Computed values

When Cu2SiSe3 [Cc] is calculated with r2SCAN, the formation energy is -0.36 eV per atom.

We ran PBEsol on Y₄C₂SeS [R3m, No. 160] and found that its formation energy is -1.23 eV per atom.

We ran r2SCAN+rVV10 on W₃MnSe₈ [R3̄m, No. 166] and found that its formation energy is -0.38 eV per atom.

When Te₄As₃PSe₂ [Cm, No. 8] is calculated with r2SCAN-L (remark: doubtful: it includes the strain energy of another functional's geometry), the formation energy is 0.03 eV per atom.

When MgCdPd₄Ga₂ [P4/mmm, No. 123] is calculated with vdW-DF2, the formation energy is -0.47 eV per atom.

We ran MACE-MPA-0 (machine-learned potential) on Fe₃Ru₅ [P2/m, No. 10] and found that its formation energy is 0.16 eV per atom.

We ran SCAN on CsSrCaO₆Cl [R3, No. 146] (remark: doubtful: it includes the strain energy of another functional's geometry) and found that its formation energy is -1.26 eV per atom.

When Hf₄MoC₂N₃ [I4mm, No. 107] is calculated with HSE06 (remark: doubtful: it includes the strain energy of another functional's geometry), the formation energy is -1.24 eV per atom.

We ran PET-OMat-S (machine-learned potential) on TiSi2C3 [Cmc21] and found that its formation energy is -0.17 eV per atom.

When VRu3 [Pm-3m] is calculated with RPA@r2SCAN, the formation energy is -0.10 eV per atom.

We ran PBEsol on ordered TiSi₀.₅Ge₀.₅ [Pmmm, No. 47] and found that its formation energy is -0.56 eV per atom.

We ran PBEsol on Ir4MgZnAl2 [I4/mmm] and found that its formation energy is -0.61 eV per atom.

We ran LDA on Co₄AuSn₅ [P4/mmm, No. 123] (remark: doubtful: it includes the strain energy of another functional's geometry) and found that its formation energy is 0.08 eV per atom.

When YbGa₂Al₂ [I4/mmm, No. 139] is calculated with WC (remark: doubtful: it includes the strain energy of another functional's geometry), the formation energy is -0.38 eV per atom.

We ran r2SCAN on V2RuNi3 [P4/mmm] and found that its formation energy is -0.04 eV per atom.

When InAl₄N₂P₃ [R3m, No. 160] is calculated with vdW-DF-cx (remark: doubtful: it includes the strain energy of another functional's geometry), the formation energy is -0.56 eV per atom.